First-principles data

Calculations on Nb4Mo2Si3Ge in Amm2 with r2SCAN meta-GGA yield a bulk modulus of 211 GPa.
Calculations on monoclinic Be<sub>3</sub>CuSe<sub>2</sub>Te<sub>2</sub> in No. 5 with PET-MAD-S 1.6 (machine-learned potential) yield a bulk modulus of 61 GPa.